Calculated properties

HSE06 hybrid DFT run on AgCdF6 in P-1, No. 2 finished: calculated smallest direct gap = 2.00 eV
r2SCAN meta-GGA run on NTaTi in P4/nmm, No. 129 finished: density = 10.63 g cm⁻³, energy relative to competing phases = 59 meV atom⁻¹, cohesive energy of the solid = 7.03 eV per atom, density of states at the Fermi level = 0.40 per eV per atom
r2SCAN meta-GGA run on Ca4Zn3Al in Pmm2, (001) surface finished: r2SCAN E_ads(NH3, molecular) = -0.75 eV
r2SCAN-L run on SiW2 in Fddd, No. 70 finished: formation energy per atom = -0.09 eV per atom